DFT results

GaBAsSb (space group R3m, rhombohedral), neutral arsenic vacancy (V_{As}), 28-atom cell, from the pure elements
functional: LDA
defect formation enthalpy ΔH_f: 2.5 eV

wurtzite AlP (space group P63mc), (10-10) surface, 6.7 Å film
functional: PBE
surface energy per unit area: 0.8 J m-2

delafossite LaCuO2 (space group R-3m), (11-20) surface, 7.6 Å film
functional: PBEsol
ionisation energy: 3.6 eV

SnSi₅C₆ (space group P3m1, trigonal), neutral tin-on-silicon antisite defect (Sn_{Si}) (site 1 of 5), 48-atom cell, from the pure elements
functional: PBEsol
defect formation enthalpy ΔH_f: 2.6 eV

PtCrSb₂, (10-10) slab, about 7 Å thick, with Bi for the outermost Sb
functional: LDA
WF: 4.4 eV

In₅AlP₆ (space group P-4m2, tetragonal), neutral aluminum-on-indium antisite defect (Al_{In}) (site 3 of 3), 24-atom cell
functional: PBE
mean outward NN displacement Δr around the defect: -0.153 angstrom
greatest distance moved by any host atom: 0.155 angstrom

WRuSi (space group P31m, trigonal), arsenic atom occupying a silicon lattice site (As_{Si}) (3-fold site), 1 in 9
functional: PET-OMat-S (machine-learned potential)
ΔE_sub: 1.2 eV

barium antimonate (space group P-31m, trigonal), neutral interstitial hydrogen (Hᵢ), 27-atom cell, from the pure elements
functional: PBEsol
defect formation enthalpy ΔH_f: 1.1 eV